DFT (LDA) gives wurtzite boron monophosphide (ε_biax = +1% in the (0001) plane) a hole effective mass (harmonic mean over directions) of 0.372 m_e, a strain energy per atom of 3.356 meV/atom and a mean in-plane stress σ∥ (positive = tensile) of 4.663 GPa.